formula & symmetry & system & theory & result \\
\hline
Ge1 Mg1 O8 P2 & C2/m & - & DFT-HSE06 & crystal density 3.763 g/cc; average nearest-neighbor distance 1.583 angstrom; unit-cell edge length a 7.702 angstrom; lattice constant b 5.124 angstrom; c 6.418 angstrom; conventional-cell β 91.53 degrees \\
Au2 La1 Sn2 & P2$_{1}$/m & - & DFT-r2SCAN & ΔH$_{f}$ -0.68 eV/atom \\
GaAl2B2As5 & R3m & - & TPSS & calculated lowest direct band-gap energy E$_{dir}$ 0.345 eV \\
Ba4Mg4Cu3Ag & I4mm & - & DFT-PBEsol & atomic volume 28.7 Å³/atom \\
Ca2 Cu1 N1 Pt1 & P4/mmm & - & PET-OMat-S (machine-learned potential) & ΔH$_{f}$ -0.64 eV/atom \\
Al2 C2 Mo1 Nb3 & P3m1 & - & r2SCAN+SOC & N(E) within ~0.2 eV of E$_{F}$ 0.366 states/eV per atom \\
Cu1 Ge2 La2 Pd1 & P$\bar{6}$m2 & +2.4% uniaxial strain along [1-100] & SevenNet-0 (machine-learned potential) & softest optical mode frequency at q = 0 (negative if unstable) 38.36 cm⁻¹ \\
Cs1 F3 Li1 Na1 & I4mm & - & DFT-PBEsol & highest phonon frequency at q = 0 for the cell used in the calculation 447.8 cm⁻¹ \\